First-principles data

crystal & symmetry & system & method & remark & result & expt. \\
\hline
NbWSe$_{3}$Te & P3m1 & - & PBE+D3(BJ) & - & lattice constant a 3.386 angstrom; length of lattice vector c 12.98 angstrom; calculated density 8.261 g/cc; average nearest-neighbor distance 2.595 angstrom; smallest first-neighbour distance of tungsten 2.554 angstrom; maximum first-shell W–neighbour separation r$_{max}$ 2.557 angstrom & - \\
delta-tungsten mononitride & P$\bar{6}$m2 & - & AM05 & - & ab-plane ρ × λ 5.450 10⁻¹⁶ Ω m²; (ρλ)_c 4.794 10⁻¹⁶ Ω m² & - \\
Ge3SiO8 & C2 & +1.6% biaxial strain in the (010) plane & PBE & without LO-TO splitting & highest phonon wavenumber at q = 0 (without LO–TO splitting) 1032 cm⁻¹ & - \\
ZnP$_{2}$O$_{6}$ (zinc metaphosphate) & C2/c & shear strain of +2.25% between the [001] and [010] directions & SevenNet-0+D3(BJ) (machine-learned potential) & - & strain energy 0.855 meV atom⁻¹; shear stress 1.054 GPa & - \\
LuBa2Cu3O7 & Pmmm & - & PBEsol & - & calculated density 7.486 g/cc; average nearest-neighbor distance 2.063 angstrom; lattice constant a 3.770 angstrom; lattice constant b 3.856 angstrom; length of lattice vector c 11.48 angstrom; average distance from the Lu site to its 8 nearest neighbors 2.350 angstrom & LuBa2Cu3O7 (Pmmm): c = 11.67 Å (epitaxial (001) MOCVD film on LaAlO3, oxygen annealed, XRD, on the paper's own axes) \\
MoSSe & P6$_{3}$mc & - & PBE+D3(BJ) & - & lowest optical phonon frequency at Γ (imaginary shown as negative) 32.95 cm⁻¹ & - \\
CaNbO$_{2}$S & P4/mmm & with the lattice vectors of SrNbO$_{2}$S & LDA & - & bulk modulus B 133 GPa & - \\
titanium cobalt silicide TiCoSi & P$\bar{6}$2m & - & PBEsol & - & DOS near E$_{F}$ (about ±0.2 eV) 0.722 states/eV per atom & - \\
CsMnI3 & P63/mmc & - & HSE06 & - & net magnetization 0.00 μB/atom & - \\
Ti4Rh5Ni & P4/mmm & - & PBEsol & - & DOS near E$_{F}$ (about ±0.2 eV) 0.988 states/eV per atom; electron spin polarization in an energy window around E$_{F}$ -7.20 % & - \\
Mn4N & Pm-3m & - & SevenNet-l3i5 (machine-learned potential) & - & enthalpy of formation -0.18 eV atom⁻¹ & formation enthalpy = -130.5 kJ/mol (298 K) \\
Ca-Au compound CaAu$_{5}$ & F$\bar{4}$3m & (111) biaxial strain, ε$_{∥}$ = -3%, ε$_{⊥}$ = 0 & PBEsol & - & DOS near E$_{F}$ (about ±0.2 eV) 0.331 states/eV per atom; strain energy 34.43 meV atom⁻¹; average in-plane normal stress (+ tensile, − compressive) -10.47 GPa & - \\
Heusler Co$_{2}$FeGe & - & - & PW91 & - & net magnetization 1.37 μB/atom & saturation moment per atom = 1.43 μB (L2_1) \\
2H-aluminum nitride & - & shear strain of +2.4% between the [0001] and [1$\bar{1}$00] directions & HSE06 & - & calculated minimum direct energy gap 5.367 eV & unstrained AlN (hexagonal, P63mc): band gap = 6.28 eV (0 K) \\
WS$_{3}$ (tungsten trisulphide) & Pm$\bar{3}$m & - & PET-MAD-S 1.6 (machine-learned potential) & - & shear modulus (VRH average) 32.47 GPa; Young's modulus (Voigt–Reuss–Hill average) 89.37 GPa; elastic constant C$_{11}$ 242.1 GPa; elastic constant C$_{12}$ 59.34 GPa; elastic constant C$_{44}$ 13.40 GPa; ν$_{VRH}$ 0.376 & - \\
tungsten molybdenum telluride W$_{3}$MoTe$_{8}$ & P$\bar{6}$m2 & uniaxially strained by -1.2% along [11$\bar{2}$0] & rev-vdW-DF2 & - & V/N 25.2 Å^3/atom & - \\
HgMnSSe & P3m1 & - & PBE & not the ground state & V/N 26.4 Å^3/atom & - \\
Be4Te3Se & P-43m & - & PBEsol & - & CBM effective mass 0.36 m_0 & - \\
L10 NiZn & P4/mmm & -2.4% biaxial strain in the (001) plane, other dimensions held & PBE & without LO-TO splitting & highest phonon wavenumber at q = 0 (without LO–TO splitting) 275 cm⁻¹ & - \\
manganese cobalt gallium silicide Mn$_{3}$Co$_{6}$Ga$_{2}$Si & P$\bar{3}$m1 & - & PBE & - & net magnetization 1.09 μB/atom & - \\
InGaAl2O6 & Cm & +4.5% biaxial strain in the (100) plane, other dimensions held & PBEsol & doubtful & hole effective mass (harmonic mean over directions) 3.284 m_0 & - \\
GeP (germanium phosphide) & - & free-standing 2D crystal & PBEsol+D3 & - & calculated minimum direct energy gap 1.816 eV & - \\
magnesium cadmium zinc selenide Mg$_{2}$CdZn$_{3}$Se$_{6}$ & P3m1 & biaxially strained by +1% in the (11$\bar{2}$0) plane & PBEsol & - & CBM effective mass 0.11 m_0 & - \\
ZrTiSe$_{2}$S$_{2}$ & P3m1 & biaxially strained by -0.5% in the (0001) plane & PBE+D3(BJ) & - & lattice constant a 3.538 angstrom; length of lattice vector c 23.19 angstrom; calculated density 4.773 g/cc; average nearest-neighbor distance 2.548 angstrom; smallest first-neighbour distance of zirconium 2.537 angstrom; maximum first-shell Zr–neighbour separation r$_{max}$ 2.655 angstrom & - \\